Crystal	Space group	Theory	Field gradient Vzz (Cd) [×10²¹ V/m²]	Field gradient's asymmetry (Cd)	Field gradient Vzz (Hf) [×10²¹ V/m²]	Field gradient's asymmetry (Hf)	Quadrupole coupling size (Hf) [MHz]	Highest NQR line (Hf) [MHz]
Hf<sub>3</sub>CdRb<sub>2</sub>O<sub>8</sub>	#160	DFT-r2SCAN	14.1	0.00	30.2	0.35	2458	520